Formula & Space group & Case & Functional & Remark & Hole mass (harmonic mean over directions) [m_e] \\
\hline
CdZnGa$_4$O$_8$ & F$\bar{4}$3m & - & DFT-LDA & doubtful & 2.001 \\
cubic boron nitride & - & - & TASK & - & 0.275 \\
MgO & Fm-3m & - & PBE+D3(BJ) & - & 0.859 \\
W$_2$MoO$_9$ & Cmmm & +1.5% uniaxial strain along [001] & DFT (PBE) & doubtful & 1.788 \\